Computed values

compound, space group, case, functional, remark, result
In2AlAs2Sb, Imm2, -1.2% uniaxial strain along [001], PBE, -, E(ε) − E(0) 0.625 meV atom⁻¹; uniaxial normal stress (compression negative) -0.553 GPa
Pb2SbNbO6, Amm2, -1.2% biaxial strain in the (001) plane, PBEsol, doubtful, E(ε) − E(0) 0.561 meV atom⁻¹